Computed values

wurtzite gallium(III) nitride in P6<sub>3</sub>mc, hexagonal, pair made of Cd at the Ga position and an interstitial F atom, charge -1, spin 1/2, about C1 symmetry, nucleus: Ga with 4 N at 1.88 to 1.95 Å, 1.88 Å from the atom with the most spin / HSE06 hybrid DFT / ⁶⁹Ga nuclear quadrupole coupling eQV_zz/h: 16.8 MHz / electric field gradient asymmetry parameter: 0.44 / spin density integrated over the atom's Voronoi cell: -0.001 electrons / s contribution to the site's PAW-sphere spin magnetisation: -0.006 electrons / p contribution to the site's PAW-sphere spin magnetisation: -0.004 electrons / d-orbital spin population in the atom's PAW sphere: 0.013 electrons